With HSE06 on r2SCAN geometries, we obtain for an In atom (bonded to 6 O; 2.75 Å from the defect) (the lower in coupling of 2 such) at interstitial H (charge -1; as a hydroxyl; nearest metals In at 2.4 Å, In at 2.7 Å, In at 2.7 Å, In at 2.8 Å and Zn at 2.8 Å) in amorphous In-Zn oxide (In:Zn = 2:1) (remark: such values missed their lab check, which had only other elements; a learned potential made the glass; the structure isn't a minimum in HSE06; it may ionize in a larger cell; metals trap two of the electrons, and in HSE06 such forms are almost never as stable as charge +1) a ¹¹⁵In NQCC (C_Q) of -182 MHz.
With DD-PBE0 on HSE06 geometries, we obtain for Ga on Zr's site next to Ta on Zr's site in monoclinic ZrO2 (P21/c) (charge +1, spin 1/2, about C1 symmetry, nucleus: Zr with 7 O at 2.04 to 2.27 Å, 2.27 Å from the atom with the most spin) (remark: a lower, rearranged state exists; the isotropic part is numerically unsure by about 3 MHz; the isotropic part lacks core polarization) a ⁹¹Zr isotropic hyperfine coupling constant of 8.99 MHz.